Calculated properties

| compound | space group | case | functional | volume per atom [Å^3/atom] |
|---|---|---|---|---|
| InGa4Al3Sb8 | R3m | at 4 GPa | CHGNet 0.3.0 (machine-learned potential) | 28 |
| In3GaSe4 | P3m1 | -1% biaxial strain in the (0001) plane | PBE+D3(BJ) | 28 |
| GeSi | No. 160 | - | PBEsol | 21 |
| CoPtNi2 | Pmmm | - | PBEsol | 12 |